trimethylsilylated α-cristobalite SiO2(101) with 2.4 OSiMe3 and 2.4 OH per nm², etch step (*O)Si(CH3)3 + HBr(g) → (*O)SiBr(CH3)2 + CH4(g) (HBr replacing CH3), 1.63 nm² surface cell by r²SCAN+rVV10 -> q_Bader(Si, reacting atom) at the TS 2.96 e, q_Bader(C, reacting atom) at the TS -0.43 e, q_Bader(Br, reacting atom) at the TS -0.69 e, q_Bader(H, reacting atom) at the TS 0.10 e
beta-Si3N4 (0001) with 6.0 OH and 6.0 NH groups per nm², reaction MoO2Br2 → MoO2Br2(HO)* (in which the surface's Si-O bond parts, with what it took from the surface in brackets), 1.50 nm² supercell by r²SCAN+rVV10 (remark: the slab has a lower form) -> q_Bader of the reacting Si atom at the transition state 3.23 e, q_Bader of the reacting Mo atom at the transition state 2.44 e
H-passivated 4H-SiC(0001) with one H atom per top-layer Si, reaction Si-H* + HfCl4 → Si-Cl* + HfHCl3, 0.98 nm² supercell by r²SCAN+rVV10 (remark: on the hexagonally stacked one of this polytype's two terraces) -> q_Bader of the reacting Si atom at the transition state 2.79 e, q_Bader of the reacting H atom at the transition state -0.68 e, q_Bader of the reacting Hf atom at the transition state 2.39 e, q_Bader of the reacting Cl atom at the transition state -0.66 e